First-principles data

We ran ωB97X-D3(BJ) on gaseous Se(NEt2)(OH) (name: (diethylamido)(hydroxo)selenium) and found that its Hirshfeld charge on Se is 0.17 e, its sum of Hirshfeld atomic charges over the diethylamido ligand is -0.04 e and its Hirshfeld charge on the OH ligand is -0.14 e.